First-principles data

At the HSE06 hybrid DFT level, Hf on La's site next to Y on La's site in hexagonal La2O3 [P-3m1] (charge 0, spin 1/2, about C1 symmetry, nucleus: O with 1 Y at 2.22 Å and 3 La at 2.34 to 2.38 Å, 4.45 Å from the atom with the most spin, mean of 2 alike) shows a principal component of A(¹⁷O) with the smallest absolute value of 0.55 MHz, a ¹⁷O A-tensor eigenvalue of intermediate magnitude of 0.65 MHz, a ¹⁷O HFC principal value Aii (greatest in magnitude) of -10.8 MHz and a core-polarization contribution to the ¹⁷O isotropic hyperfine coupling constant of 2.73 MHz. According to HSE06 hybrid DFT, Si on Zr's site next to interstitial H in monoclinic ZrO2 [P21/c] (charge 0, spin 1/2, about C1 symmetry, nucleus: O with 1 H at 1.00 Å and 3 Zr at 2.17 to 2.26 Å, 2.92 Å from the atom with the most spin) (remark: this charge is never the stable one) has a principal component of A(¹⁷O) with the smallest absolute value of -51.5 MHz, a ¹⁷O A-tensor eigenvalue of intermediate magnitude of -51.7 MHz, a ¹⁷O HFC principal value Aii (greatest in magnitude) of -94.9 MHz and a core-polarization contribution to the ¹⁷O isotropic hyperfine coupling constant of 11.2 MHz. According to HSE06 hybrid DFT, the Al-Ge pair (Al_Y–Ge_Y) in cubic yttria (charge 0, spin 1/2, on the Y site with 6 O at a mean 2.28 Å and the Y site with 6 O at a mean 2.28 Å, about C1 symmetry, nucleus: O with 3 Y at 2.17 to 2.25 Å, 2.58 Å from the atom with the most spin) (remark: this charge is never the stable one) has a principal component of A(¹⁷O) with the smallest absolute value of -31.5 MHz, a ¹⁷O A-tensor eigenvalue of intermediate magnitude of -31.5 MHz, a ¹⁷O HFC principal value Aii (greatest in magnitude) of -61.1 MHz and a core-polarization contribution to the ¹⁷O isotropic hyperfine coupling constant of 7.73 MHz. According to HSE06 hybrid DFT, Al on Si's site next to interstitial Na in alpha-quartz SiO2 [P3221] (charge -1, spin 1/2, about C1 symmetry, nucleus: O with 2 Si at 1.60 to 1.61 Å, 3.83 Å from the atom with the most spin) (remark: this charge is never the stable one) has a principal component of A(¹⁷O) with the smallest absolute value of -11.5 MHz, a ¹⁷O A-tensor eigenvalue of intermediate magnitude of -11.6 MHz, a ¹⁷O HFC principal value Aii (greatest in magnitude) of -14.3 MHz and a core-polarization contribution to the ¹⁷O isotropic hyperfine coupling constant of 0.35 MHz. According to HSE06 hybrid DFT, La on Zr's site next to Y on Hf's site in HfZrO4 [Pc] (polar orthorhombic phase, Hf and Zr in alternate (001) planes, charge -1, spin 1/2, about C1 symmetry, nucleus: O with 1 Hf at 2.06 Å, 1 O at 2.08 Å, 1 Zr at 2.13 Å and 1 La at 2.33 Å, with the most spin) (remark: this charge is never the stable one) has a principal component of A(¹⁷O) with the smallest absolute value of 29.9 MHz, a ¹⁷O A-tensor eigenvalue of intermediate magnitude of 30.8 MHz, a ¹⁷O HFC principal value Aii (greatest in magnitude) of -231 MHz and a core-polarization contribution to the ¹⁷O isotropic hyperfine coupling constant of 74.7 MHz. At the HSE06 hybrid DFT level, a Bi-for-Hf substitution (Bi_Hf) in monoclinic hafnia (charge 0, spin 1/2, about C1 symmetry, nucleus: O with 2 Hf at 2.06 to 2.07 Å and 1 Bi at 2.19 Å, 2.19 Å from the atom with the most spin) (remark: this charge is never the stable one) shows a principal component of A(¹⁷O) with the smallest absolute value of -2.59 MHz, a ¹⁷O A-tensor eigenvalue of intermediate magnitude of -2.77 MHz, a ¹⁷O HFC principal value Aii (greatest in magnitude) of -43.2 MHz and a core-polarization contribution to the ¹⁷O isotropic hyperfine coupling constant of 11.2 MHz. According to HSE06 hybrid DFT, an Au-for-Ga substitution (Au_Ga) in beta-gallium(III) oxide [No. 12] (charge +1, spin 1/2, on the Ga site with 6 O at a mean 2.00 Å, about C1 symmetry, nucleus: O with 3 Ga at 1.87 to 2.05 Å and 1 Au at 2.25 Å, 2.25 Å from the atom with the most spin) has a principal component of A(¹⁷O) with the smallest absolute value of -43.6 MHz, a ¹⁷O A-tensor eigenvalue of intermediate magnitude of -43.8 MHz, a ¹⁷O HFC principal value Aii (greatest in magnitude) of -141 MHz and a core-polarization contribution to the ¹⁷O isotropic hyperfine coupling constant of 27.4 MHz. According to HSE06 hybrid DFT, the Mg-Mg pair (Mg_Al–Mg_Al) in sapphire (aluminum oxide) (charge 0, spin 1, about Ci symmetry, nucleus: O with 3 Al at 1.85 to 1.93 Å and 1 Mg at 2.04 Å, 2.55 Å from the atom with the most spin, mean of 2 alike) has a principal component of A(¹⁷O) with the smallest absolute value of 1.03 MHz, a ¹⁷O A-tensor eigenvalue of intermediate magnitude of 1.16 MHz, a ¹⁷O HFC principal value Aii (greatest in magnitude) of -11.4 MHz and a core-polarization contribution to the ¹⁷O isotropic hyperfine coupling constant of 3.31 MHz. According to HSE06 hybrid DFT, the Ag-Li pair (Ag_Zn–Li_i) in wurtzite zinc(II) oxide [No. 186] (charge +1, spin 1/2, about Cs symmetry, nucleus: O with 3 Zn at 1.96 to 2.03 Å and 1 Ag at 2.04 Å, 2.04 Å from the atom with the most spin) has a principal component of A(¹⁷O) with the smallest absolute value of 6.88 MHz, a ¹⁷O A-tensor eigenvalue of intermediate magnitude of 7.21 MHz, a ¹⁷O HFC principal value Aii (greatest in magnitude) of -76.4 MHz and a core-polarization contribution to the ¹⁷O isotropic hyperfine coupling constant of 23.6 MHz. At the HSE06 hybrid DFT level, the Al-B pair (Al_Mg–B_Mg) in rock-salt magnesia (charge +1, spin 1/2, about Cs symmetry, nucleus: O with 6 Mg at 2.09 to 2.12 Å, 2.99 Å from the atom with the most spin) shows a principal component of A(¹⁷O) with the smallest absolute value of -7.30 MHz, a ¹⁷O A-tensor eigenvalue of intermediate magnitude of -7.31 MHz, a ¹⁷O HFC principal value Aii (greatest in magnitude) of -8.37 MHz and a core-polarization contribution to the ¹⁷O isotropic hyperfine coupling constant of -0.16 MHz. At the HSE06 hybrid DFT level, a Pd-for-Ti substitution (Pd_Ti) in rutile titania (charge +2, spin 1, about Cs symmetry, nucleus: O with 3 Ti at 1.91 to 2.04 Å, 2.76 Å from the atom with the most spin, mean of 4 alike) (remark: a lower, rearranged state exists) shows a principal component of A(¹⁷O) with the smallest absolute value of 0.36 MHz, a ¹⁷O A-tensor eigenvalue of intermediate magnitude of 0.40 MHz, a ¹⁷O HFC principal value Aii (greatest in magnitude) of -5.29 MHz and a core-polarization contribution to the ¹⁷O isotropic hyperfine coupling constant of 1.49 MHz.